Task: estimate the PET-OMAD-S (machine-learned potential) result for Ti2PtAl3 in Cmmm.
Answer: Voigt–Reuss–Hill shear modulus 76.06 GPa, modulus of elasticity (Hill average) 192.0 GPa, Poisson's ratio (Hill) 0.262, aggregate compressional wave velocity V_P 5.886 km s⁻¹, isotropic aggregate V_S 3.343 km s⁻¹ and Debye temperature Θ_D from the average sound velocity 447.5 K

Task: estimate the PET-MAD-S 1.6 (machine-learned potential) result for Ba4Sr3Ca2 in C2/m.
Answer: Voigt–Reuss–Hill shear modulus 4.35 GPa, modulus of elasticity (Hill average) 11.54 GPa, Poisson's ratio (Hill) 0.327, aggregate compressional wave velocity V_P 2.392 km s⁻¹, isotropic aggregate V_S 1.212 km s⁻¹ and Debye temperature Θ_D from the average sound velocity 106.0 K

Task: estimate the MACE-MPA-0 (machine-learned potential) result for LiCdPSe4 in I-4.
Answer: Voigt–Reuss–Hill shear modulus 7.34 GPa, modulus of elasticity (Hill average) 19.55 GPa, C11 28.94 GPa, C12 11.06 GPa, C13 17.21 GPa and C33 26.77 GPa

Task: estimate the MACE-MPA-0 (machine-learned potential) result for TaNi4Ga in C2/m.
Answer: Voigt–Reuss–Hill shear modulus 53.70 GPa, modulus of elasticity (Hill average) 146.5 GPa, Poisson's ratio (Hill) 0.364, aggregate compressional wave velocity V_P 4.827 km s⁻¹, isotropic aggregate V_S 2.234 km s⁻¹ and Debye temperature Θ_D from the average sound velocity 322.9 K

Q: What does PBEsol give for CaScCuSe3 in P21/m?
A: The Voigt–Reuss–Hill shear modulus is 28.92 GPa, the modulus of elasticity (Hill average) is 74.35 GPa, the Poisson's ratio (Hill) is 0.286, the aggregate compressional wave velocity V_P is 4.381 km s⁻¹ and the isotropic aggregate V_S is 2.400 km s⁻¹.

Q: What does SevenNet-0 (machine-learned potential) give for Y2Sb4O8BrCl in I4/mmm?
A: The Voigt–Reuss–Hill shear modulus is 28.61 GPa, the modulus of elasticity (Hill average) is 74.55 GPa, the C11 is 195.6 GPa, the C12 is 38.30 GPa, the C13 is 26.43 GPa and the C33 is 67.93 GPa.

Task: estimate the PBEsol result for Li2YO6I in R-3.
Answer: Voigt–Reuss–Hill shear modulus 64.67 GPa, modulus of elasticity (Hill average) 162.3 GPa, C11 197.8 GPa, C12 51.27 GPa and C13 78.43 GPa

Q: What does PET-MAD-S 1.6+D3(BJ) (machine-learned potential) give for ZrSe2I2 in C2/m?
A: The Voigt–Reuss–Hill shear modulus is 12.03 GPa, the modulus of elasticity (Hill average) is 29.89 GPa and the Poisson's ratio (Hill) is 0.242.

Q: What does r²SCAN give for AgAlSe2 in P-4m2?
A: The Voigt–Reuss–Hill shear modulus is 18.11 GPa, the modulus of elasticity (Hill average) is 49.40 GPa, the C11 is 98.03 GPa, the C12 is 29.65 GPa, the C13 is 51.03 GPa and the C33 is 85.53 GPa.

Q: What does MACE-MPA-0 (machine-learned potential) give for Zr2FePtAs2 in I-42d?
A: The Voigt–Reuss–Hill shear modulus is 46.86 GPa, the modulus of elasticity (Hill average) is 127.5 GPa, the C11 is 209.3 GPa, the C12 is 124.5 GPa, the C13 is 123.3 GPa and the C33 is 216.3 GPa.

Task: estimate the PBEsol result for In3Al2AsSb4 in C2.
Answer: Voigt–Reuss–Hill shear modulus 25.17 GPa, modulus of elasticity (Hill average) 64.60 GPa, Poisson's ratio (Hill) 0.283, H_V (empirical estimate) 3.801 GPa and aggregate compressional wave velocity V_P 4.011 km s⁻¹

Task: estimate the PET-OMAD-S (machine-learned potential) result for CuSiAsS in R3m.
Answer: Voigt–Reuss–Hill shear modulus 37.72 GPa, modulus of elasticity (Hill average) 98.16 GPa, C11 142.5 GPa, C12 61.30 GPa, C13 42.49 GPa and C33 163.0 GPa

Task: estimate the PET-OMat-S (machine-learned potential) result for Zr4Cu4Si3GeAs4 in I-42m.
Answer: Voigt–Reuss–Hill shear modulus 70.64 GPa, modulus of elasticity (Hill average) 178.2 GPa, highest Gamma-point phonon wavenumber of the calculated cell 302.3 1/cm, formation energy referenced to the P4/nmm phases of ZrCuGeAs and ZrCuSiAs 2.933 meV/atom, Poisson's ratio (Hill) 0.261 and aggregate compressional wave velocity V_P 5.667 km s⁻¹

Q: What does PET-OMat-S (machine-learned potential) give for NbCoP in P-62m?
A: The Voigt–Reuss–Hill shear modulus is 102.3 GPa, the modulus of elasticity (Hill average) is 263.5 GPa, the C11 is 345.4 GPa, the C12 is 131.0 GPa, the C13 is 158.5 GPa and the C33 is 281.2 GPa.

Q: What does PET-MAD-S 1.6 (machine-learned potential) give for Sn3Sb2Se6 in P-31m?
A: The Voigt–Reuss–Hill shear modulus is 20.16 GPa, the modulus of elasticity (Hill average) is 51.90 GPa, the C11 is 60.03 GPa, the C12 is 29.88 GPa, the C13 is 26.85 GPa and the C33 is 81.24 GPa.

Task: estimate the SevenNet-l3i5 (machine-learned potential) result for CaAlGeO4F in C2/c.
Answer: Voigt–Reuss–Hill shear modulus 59.82 GPa, modulus of elasticity (Hill average) 151.3 GPa, highest Gamma-point phonon wavenumber of the calculated cell 815.9 1/cm, Poisson's ratio (Hill) 0.265, aggregate compressional wave velocity V_P 6.920 km s⁻¹ and isotropic aggregate V_S 3.916 km s⁻¹

Task: estimate the SevenNet-0 (machine-learned potential) result for Nb3Mo3Pt2 in R32.
Answer: Voigt–Reuss–Hill shear modulus 41.66 GPa, modulus of elasticity (Hill average) 117.9 GPa, highest Gamma-point phonon wavenumber of the calculated cell 226.2 1/cm, formation energy referenced to the Pm-3n phases of Mo3Pt and Nb3Pt -71.65 meV/atom, Poisson's ratio (Hill) 0.415 and aggregate compressional wave velocity V_P 4.906 km s⁻¹

Task: estimate the PET-OMat-S+D3(BJ) (machine-learned potential) result for WAlSe4 in C2/m.
Answer: Voigt–Reuss–Hill shear modulus 36.41 GPa, modulus of elasticity (Hill average) 92.33 GPa, Poisson's ratio (Hill) 0.268, aggregate compressional wave velocity V_P 4.034 km s⁻¹, isotropic aggregate V_S 2.271 km s⁻¹ and Debye temperature Θ_D from the average sound velocity 274.2 K

Q: What does PET-MAD-S 1.6 (machine-learned potential) give for Cs2BaI4 in C2/m?
A: The Voigt–Reuss–Hill shear modulus is 6.00 GPa, the modulus of elasticity (Hill average) is 15.25 GPa, the Poisson's ratio (Hill) is 0.271, the aggregate compressional wave velocity V_P is 2.151 km s⁻¹, the isotropic aggregate V_S is 1.206 km s⁻¹ and the Debye temperature Θ_D from the average sound velocity is 106.8 K.

Q: What does r²SCAN give for Sc2ZrNiCu2Al3 in Amm2 (remark: doubtful)?
A: The Voigt–Reuss–Hill shear modulus is 60.20 GPa, the modulus of elasticity (Hill average) is 154.4 GPa, the Poisson's ratio (Hill) is 0.282, the aggregate compressional wave velocity V_P is 6.245 km s⁻¹, the isotropic aggregate V_S is 3.440 km s⁻¹ and the Debye temperature Θ_D from the average sound velocity is 450.7 K.

Task: estimate the MACE-MPA-0 (machine-learned potential) result for TiMoW4PtAl in Pm.
Answer: Voigt–Reuss–Hill shear modulus 112.2 GPa, modulus of elasticity (Hill average) 296.9 GPa, highest Gamma-point phonon wavenumber of the calculated cell 331.9 1/cm, formation energy referenced to the Pmm2 phases of TiMo5PtAl and TiW5PtAl 0.707 meV/atom, Poisson's ratio (Hill) 0.323 and aggregate compressional wave velocity V_P 5.422 km s⁻¹

Q: What does PBEsol give for CuGaSe2 in I-42m?
A: The Voigt–Reuss–Hill shear modulus is 10.41 GPa, the modulus of elasticity (Hill average) is 27.81 GPa, the C11 is 54.28 GPa, the C12 is 44.48 GPa, the C13 is 11.80 GPa and the C33 is 33.52 GPa.

Q: What does PET-OMAD-S (machine-learned potential) give for Y2VAsO8 in I-4m2?
A: The Voigt–Reuss–Hill shear modulus is 53.40 GPa, the modulus of elasticity (Hill average) is 141.3 GPa, the highest Gamma-point phonon wavenumber of the calculated cell is 881.3 1/cm, the formation energy referenced to the I41/amd phases of YVO4 and YAsO4 is -1.308 meV/atom, the Poisson's ratio (Hill) is 0.323 and the aggregate compressional wave velocity V_P is 6.711 km s⁻¹.

Task: estimate the LDA result for Bi2Sb2STe5 in Cm.
Answer: Voigt–Reuss–Hill shear modulus 23.91 GPa, modulus of elasticity (Hill average) 59.56 GPa and Poisson's ratio (Hill) 0.245